Ta2Mo6Se15Cl (space group Cm) / DFT-LDA / DOS near E_F (about ±0.4 eV) 0.373 states/eV per atom
Tl2Cu2SnSe4 (space group Fmm2) / HSE06 hybrid DFT / a-axis lattice constant 11.21 Å / cell parameter along the b axis 11.94 Å / c 6.831 Å / ρ_calc 7.050 g/cm³ / mean distance to the closest neighbouring atom 2.685 Å / minimum atomic pair distance r_min 2.429 Å
Zr3MnAl3Si2 (space group P-62m), (10-10) surface, 5.7 Å film / SevenNet-l3i5 (machine-learned potential) / surface energy 1.83 J m-2
LaGaSbBi (space group C2221), Te substituting for Sb, 10% Te / r2SCAN meta-GGA / a-axis lattice constant 4.486 Å / cell parameter along the b axis 23.17 Å / c 4.488 Å / mean dopant–neighbour distance over the 2 closest atoms 3.007 Å / atomic volume change ΔΩ/Ω_0 0.103 %
Rh4Ni2In2BC (space group I4/mmm) / PET-OMat-S (machine-learned potential) / average volume per atom 13.3 A^3/atom
SrBi2S4 (space group R-3m) / DD-RSH-CAM / theoretical widest gap in the density of states around E_F 1.907 eV / theoretical ε(lowest unoccupied) − ε(highest occupied) 1.907 eV
TaNb3N4O4 (space group C2) / r2SCAN meta-GGA / average nearest-neighbor distance around Ta (CN = 5) 2.000 Å / average nearest-neighbor distance around Nb (CN = 5) 1.997 Å
YBr3 (space group R-3), two-dimensional crystal, 2 layers / r2SCAN+D3(BJ) / theoretical bandgap energy 4.53 eV
Y6BiP2Te3 (space group P-1), Gd substituting for Y (next to 1 Bi, 2 P and 3 Te), 1 in 18 / HSE06 hybrid DFT / DOS near E_F (about ±0.4 eV) 0.276 states/eV per atom / spin polarization P close to the Fermi level 0.01 % / net spin magnetization integrated over the cell 7.15 μB / maximum atom-resolved spin moment 7.114 μB
WMo3Ru4 (space group P-6m2) / OFR2 / DOS near E_F (about ±0.2 eV) 0.885 states/eV per atom
Sb2SeTe2 (space group P2/m), two-dimensional crystal, 3 layers / HSE12 / conduction band minimum below the vacuum level 4.43 eV
(110) Mn2Au3Al surface (space group P4mm), 9.5 Å film / HSE06 hybrid DFT / theoretical bandgap energy 0.00 eV
Pt5Au (space group P4/mmm), (110) surface, 3.9 Å film / r2SCAN meta-GGA (remark: doubtful) / DOS near E_F (about ±0.2 eV) 1.438 states/eV per atom
NbMoN2 (space group Pmma), neutral interstitial N (N_{i}), 32-atom cell / OFR2 / DOS near E_F (about ±0.4 eV) 0.391 states/eV per atom
Pt4Pd3 (space group Immm), (100) surface, 6.9 Å film / HSE06 hybrid DFT / theoretical bandgap energy 0.00 eV
(110) Ti5Co4Cu surface (space group P4/mmm), 4.1 Å film / DFT (PBEsol) / theoretical bandgap energy 0.00 eV
C11b MoGe2, Re at the Ge position (ReGe), 1 in 18 / MS2 / DOS near E_F (about ±0.4 eV) 0.384 states/eV per atom
Ta2NbIn2Se6 (space group C2), Hf at the Ta position (HfTa), 1 in 6 / r2SCAN meta-GGA (remark: doubtful: the cells may differ in a second way, such as a distortion that only some of them made, so their differences needn't come from the stated change) / c 9.268 Å / atomic volume change ΔΩ/Ω_0 4.538 %
YScO3 (space group R3), Pb substituting for Sc (site 2 of 2), 1 in 8 / r2SCAN+rVV10 / net spin magnetization integrated over the cell 1 μB / maximum atom-resolved spin moment 0.185 μB
NiCo2O4 (space group I41/amd), neutral O vacancy, 28-atom cell / HSEsol / net spin magnetization integrated over the cell 8 μB / maximum atom-resolved spin moment 1.706 μB
C40 TiSi2 (space group P6222), (11-20) surface, 8.6 Å film / r2SCAN meta-GGA / theoretical bandgap energy 0.00 eV [measured: bulk TiSi2 (face-centred orthorhombic, Fddd): band gap 0 eV (a metal, no gap)]
Sr2ZnGe2OS6 (space group P-421m) / HSE06 hybrid DFT / formation enthalpy -1.39 eV/atom
(001) Sc6Ru5Co surface (space group Immm), 13.4 Å film / HSE06 hybrid DFT / work function 4.10 eV
(001) NbRhPt3 surface (space group Cmcm), 5.8 Å film / PET-OMat-S (machine-learned potential) / surface energy 2.35 J m-2